Calculated properties

Compound  Space group  Case  Method  Remark  Result
the reaction CH3CH2I* → CH2CH2I* + H* on Mo(110) precovered with 1.7 PhEt per nm²  -  1.75 nm² cell, PhEt: ethylbenzene  harmonic transition-state theory on r2SCAN+rVV10//rev-vdW-DF2  the same calculation in rev-vdW-DF2 missed its lab check on clean surfaces' barriers; the layer rearranges into a higher form than its reference, and a lower one may exist; the search may have missed a lower arrangement of the layer; any barrier to entering the layer is left out; the saddle is mainly another motion than the bond's breaking; may be too fast, as any rise to the separated fragments isn't counted; a reactant or product has no intact minimum; further bonds break past the saddle  log10 of the reactive sticking coefficient at 300 °C, neglecting site blocking by the layer 0.0
Ga-Zn-O in the amorphous phase (Ga:Zn at. ratio 5:1)  -  O atom (bonded to 2 Ga and 1 Zn; 2.32 Å from the defect) at interstitial H (charge -1; as a hydroxyl; nearest metals Ga at 2.4 Å, Ga at 2.5 Å, Zn at 2.8 Å, Ga at 2.9 Å and Ga at 3.0 Å)  HSE06 on r2SCAN geometries  such values missed their lab check; a learned potential made the glass; metals trap two of the electrons; includes a lasting rearrangement of the glass  C_Q (e²qQ/h) of ¹⁷O 4.71 MHz
GaS  P63/mmc  β-GaS-type structure, in tension along [0001], other stresses relaxed  r2SCAN+rVV10  the structure may change to another form before the highest stress  true stress in tension at 10% strain 1.17 GPa; true stress in tension at 12.5% strain 1.06 GPa
a free-standing (100) film of 6 cation layers cut from antipolar orthorhombic (Pbca) Hf0.5Zr0.5O2  -  indexed on a 10.0 × 5.2 × 5.1 Å cell, Hf and Zr in alternate planes, with 2 H2O taken up on each face per 27 Å² cell  r2SCAN on r2SCAN+rVV10 geometries  the same calculation in r2SCAN+rVV10 missed its lab check; the bare film is only metastable  ΔE per adsorbed H<sub>2</sub>O with respect to the clean film (negative when adsorption is favored) -1.758 eV
α-cristobalite SiO<sub>2</sub>(101) with a single-silanol density of 4.9 nm⁻²  -  band of the Si-O stretch of OH bonded to Si (mixed with the motion of the slab's own bonds; 2 modes per cell) at the reacting site before the step O-HfI3* + H → O-HfI2* + HI (earlier: HfI4 binds at O-H and loses I as HI), 1.6 nm² cell  DFT-PBEsol  -  mean bond length ⟨r⟩ of the stretching bonds 1.636 Å
hexagonal La2O3  P-3m1  interstitial O next to interstitial O, charge -1, spin 1/2, about C1 symmetry, nucleus: La with 7 O at 2.32 to 2.78 Å, 4.81 Å from the atom with the most spin  PBEsol on HSE06 geometries  this charge is never the stable one; the isotropic part lacks core polarization  ¹³⁹La isotropic hyperfine coupling constant 51.6 MHz; anisotropic ¹³⁹La hyperfine coupling constant b (A∥ = a + 2b) 11.9 MHz
amorphous In-Ga-Zn oxide (In:Ga:Zn = 2:1:2)  -  Zn atom (bonded to 4 O; 3.88 Å from the defect) at an O vacancy holding one H (charge -1; as H on metal; the missing O was bonded to 3 In and 1 Ga; nearest metals Ga at 1.8 Å, In at 2.2 Å, In at 2.4 Å, In at 2.5 Å and Ga at 3.4 Å)  DFT (r2SCAN)  not checked against measurements; a learned potential made the glass; it may ionize in a larger cell; metals trap two of the electrons, and in HSE06 such forms are almost never as stable as charge +1; without the cell's charged background, about 0.2 eV higher per unit of positive charge; with the core hole its sign may differ  initial-state zinc 1s core-electron binding energy minus its mean value in the film without defects 0.24 eV; Zn 1s binding energy shift without final-state effects, relative to the same atom in the absence of the defect -0.10 eV
tetragonal PbZr<sub>0.5</sub>Ti<sub>0.5</sub>O<sub>3</sub>(001) thin film (space group P4mm) with nickel (001) top and bottom electrodes shorted together  -  16 cation planes thick, ending in (Zr,Ti)O2 below and PbO above, ordered alloy, fcc Ni strained to fit the film, single domain, polarized toward the top interface, planes counted from the interface that the polarization points away from  r2SCAN+rVV10  not checked against measurements  average atoms-in-molecules (AIM) charge per cation in cation layer 7 2.46 e; average atoms-in-molecules (AIM) charge per cation in cation layer 8 1.40 e; average atoms-in-molecules (AIM) charge per cation in cation layer 9 2.46 e; average atoms-in-molecules (AIM) charge per cation in cation layer 10 1.40 e; average atoms-in-molecules (AIM) charge per cation in cation layer 11 2.46 e; average atoms-in-molecules (AIM) charge per cation in cation layer 12 1.40 e
the aqueous cleavage of the Si-Si bond of SiH(OH)2-SiH3 (a cluster model of silicon) by HF with H3O⁺  -  3 further explicit waters, etchant at 1 mol/L, its parts already together, associative path  ωB97M-V/SMD//B3LYP-D4  this method missed its lab check  electronic energy of the post-reactive complex measured from the reactants at infinite separation -176.6 kJ/mol
zirconium(IV) silicate  #141  hydrogen interstitial next to aluminum at the silicon position, charge +1, spin 1/2, about C1 symmetry, nucleus: O with 1 Al at 1.81 Å and 2 Zr at 2.23 to 2.34 Å, with the most spin  DD-PBE0 on HSE06 geometries  -  a<sub>iso</sub>(¹⁷O) -49.0 MHz; anisotropic part b of the ¹⁷O hyperfine interaction (A∥ = a<sub>iso</sub> + 2b) -126 MHz; electric quadrupole interaction constant eQV_zz/h of O-17 -14.7 MHz; integrated spin magnetization in the atom's Voronoi volume 0.849 electrons
IrH(PF<sub>3</sub>)<sub>4</sub>* → IrH(PF<sub>3</sub>)<sub>3</sub>* + PF<sub>3</sub>* on Ir(111) precovered with 5.0 P atoms/nm²  -  1.61 nm² cell  rev-vdW-DF2  this method puts whole depositions too far uphill; the surface itself rearranges; the layer rearranges into a higher form than its reference, and a lower one may exist  Δ<sub>r</sub>E for separately adsorbed species -1.25 eV
aminated monoclinic HfO2(001), with 3.8 bridging NH2 and 3.8 bridging OH per nm², then modified (added HF: 5.7 per nm²)  -  recoil ejection of F from the surface, kick along the outward normal to the F atom, which has 1 F-Hf bond to the surface and lies 2.32 Å below the highest atom, 1.06 nm² cell at 0 K  r2SCAN molecular dynamics  not checked against measurements; the fragment may still share charge with the slab where its flight was stopped  estimated outward translational energy of the desorbed F atom after a recoil of 8.616 eV 0.21 eV
gaseous Hf(NMe2)3(OSiH3)  -  name: tris(dimethylamido)(siloxo)hafnium  G0W0@ωB97X-D3(BJ)//ωB97X-D3(BJ)  not checked against measurements  E<sub>B</sub> of occupied level 7 (numbered from the HOMO, degenerate levels grouped) 13.9 eV; E<sub>B</sub> of occupied level 8 (numbered from the HOMO, degenerate levels grouped) 15.0 eV; E<sub>B</sub> of occupied level 9 (numbered from the HOMO, degenerate levels grouped) 15.4 eV; E<sub>B</sub> of occupied level 10 (numbered from the HOMO, degenerate levels grouped) 15.9 eV; E<sub>B</sub> of occupied level 11 (numbered from the HOMO, degenerate levels grouped) 17.6 eV; E<sub>B</sub> of occupied level 12 (numbered from the HOMO, degenerate levels grouped) 19.8 eV
SiH<sub>2</sub>I<sub>2</sub> on the Si-terminated (112) surface of tetragonal MoSi<sub>2</sub> bearing 2.4 (CH<sub>3</sub>)<sub>3</sub>CN species per nm²  -  1.65 nm² cell  RPBE//rev-vdW-DF2  the same calculation in rev-vdW-DF2 missed its lab check on clean surfaces  adsorption energy E<sub>ads</sub> (negative = bound) 0.23 eV
layered hexagonal (held flat) ZnO with Be on 8.33% of the cation sites  -  clamped to the wurtzite phase's (0001) plane at +1% biaxial strain, one quasi-random Zn44Be4O48 cell  HSE06 on r2SCAN+rVV10 geometries  not checked against measurements  ΔE relative to the wurtzite film 224.9 meV per formula unit
Ge(100)-(2×1), with one F on each dimer atom  -  etch step (*Ge)2(*GeF)GeF + H2O(g) + H2O(g) → (*Ge)2(*GeF)Ge(OH) + HF(g) + H2O(g) (H2O replacing F, with a second H2O as the proton's relay), 1.28 nm² cell  r2SCAN+rVV10  not checked against measurements  combined adsorption energy E<sub>ads</sub> of both molecules in the pre-reaction complex (negative if favourable) -1.55 eV; energy of reaction for infinitely separated reactants and products 0.16 eV; reaction energy before product desorption (relative to isolated reactants) -1.36 eV; E<sub>des</sub> (both gaseous products together) 1.52 eV
Ge4Se3S  P-1  Bi on Ge's site, an ordered alloy, on the 2i site with 1 S + 2 Se neighbours at a mean 2.53 Å  hybrid DFT (HSE06)  spin-orbit coupling matters here, and is left out; this method missed its lab check  charge-state transition level (−/+) referenced to the VBM 1.19 eV; charge-state transition level (−/+) under the CBM 0.28 eV
diamond (carbon)  -  hydrogen interstitial next to a substitutional aluminum dopant, net spin 1 μB at charge -1 and 0 μB at charge -2  HISS  the pair isn't bound at some charges  configuration-coordinate difference ΔQ between the q = -1 and q = -2 equilibrium geometries 0.55 amu^½ Å; maximum atomic displacement between charge states -1 and -2 0.16 Å
tetragonal Hf<sub>0.5</sub>Zr<sub>0.5</sub>O<sub>2</sub>:Ge,Ti (P42/nmc, 3.12% Ge and 3.12% Ti relative to all cations)  -  stress-free, one quasi-random Hf15Zr15GeTiO64 cell  DFT (LDA)  the same calculation in r2SCAN+rVV10 missed its lab check  ΔE relative to the polar Pca2_1 phase 11.0 meV per formula unit
ZnO in the P63mc structure containing 8.8×10²⁰ germanium impurities per cubic centimeter on 2.08% of the zinc lattice positions  -  periodic array of neutral dopants, at the undoped r2SCAN lattice, site symmetry 3m, no spin-orbit coupling  DFT (r2SCAN)  the same calculation in HSE06 missed its lab check  calculated change in the gap between the host-like VBM and CBM on doping -0.131 eV
alpha-aluminum(III) oxide  #167  nickel interstitial, net spin 1 μB at charge -1 and 0 μB at charge -2  DD-r2SCAN  one charge is never the lowest (negative U)  charge-state transition level (2−/−) referenced to the VBM 7.94 eV; charge-state transition level (2−/−) under the CBM 2.21 eV
Ru_Co at the Σ9 (221)[1-10] STGB in fluorite-structured CoSi<sub>2</sub>  -  one solute atom per 1.27 nm²  DFT (r2SCAN)  not checked against measurements; the fracture surfaces are metastable  solute-induced change in the work of separation per solute atom in the Rice-Wang model, solute staying where cleavage leaves it (negative = embrittling) 0.22 eV; ΔW<sub>sep</sub> (solute at its as-cleaved surface site) 0.03 J m⁻²; E<sub>seg</sub>^FS (substitutional in bulk CoSi<sub>2</sub> → as-cleaved surface site, negative = bound) -0.58 eV
the gas-phase oxidative addition Ru(PF3)4 + CH4 → RuH(CH3)(PF3)4  -  -  transition-state theory with Eckart tunneling on ωB97M-V//ωB97X-D3(BJ)  this method missed its lab check on rates; may be far slower at low pressure  log₁₀ of the second-order rate constant (cm³ molecule⁻¹ s⁻¹) in the infinite-pressure limit at 100 °C -14.9; log₁₀ of the second-order rate constant (cm³ molecule⁻¹ s⁻¹) in the infinite-pressure limit at 200 °C -14.6; log₁₀ of the second-order rate constant (cm³ molecule⁻¹ s⁻¹) in the infinite-pressure limit at 300 °C -14.4; log₁₀ of the second-order rate constant (cm³ molecule⁻¹ s⁻¹) in the infinite-pressure limit at 400 °C -14.2
HfH(cyclo[CCHCHCHCH])Cl adsorbed on Hf/N-terminated HfN(100)  -  -  optB88-vdW//rev-vdW-DF2  the same calculation in rev-vdW-DF2 missed its lab check  formation energy w.r.t. Hf(s) + CH<sub>4</sub>(g) + HCl(g) + H<sub>2</sub>(g) 0.70 eV